Simulation summary

The (100) surface of Sc2MnRh3 (Cmmm) (8.7 Å film) was studied in r²SCAN+rVV10, where its electron work function equals 4.21 eV.
A (010) film of Ti5TaCo6 (about 12 Å thick ({110} on the underlying cubic axes), with Ni for the outermost Co) was studied in BLYP, where its density of states within about 0.2 eV of the Fermi energy equals 1.260 states/eV per atom and its near-E<sub>F</sub> spin polarization equals -0.10 %.
Within PET-OMAD-S (machine-learned potential), neutral Bi on the As site (Bi<sub>As</sub>) in HgBiAs (P3m1) (27-atom host supercell, chemical potentials taken from the elemental phases) is found to have a formation enthalpy of 0.08 eV.
Within r²SCAN+D3(BJ), Mg replacing Pt (Mg<sub>Pt</sub>) in Ti<sub>3</sub>Pt (Pm-3n) (1 in every 8 substituted) is found to have a ΔE<sub>sub</sub> of 3.77 eV.
Within HSE06, Li<sub>5</sub>Y<sub>3</sub> (Amm2) (remark: doubtful) is found to have a v<sub>t</sub> (polycrystal) of 2.240 km s⁻¹ and a Debye temperature from elastic constants of 252.5 K.
Within EAM (force field), FePt<sub>2</sub>Ni<sub>8</sub> (C2/m) (remark: without LO-TO splitting) is found to have a highest optical phonon frequency at Γ of 296 cm⁻¹.
CoNiSi (Pnma) was studied in vdW-DF-C09, where its volume per atom equals 10.6 Å^3/atom.
Within PBEsol+D3(BJ), a neutral Al vacancy (V<sub>Al</sub>) (site 4 of 4) in In<sub>2</sub>Al<sub>4</sub>AsSb<sub>5</sub> (P1) (24-atom host supercell, chemical potentials taken from the elemental phases) (remark: doubtful) is found to have a formation enthalpy of 1.89 eV.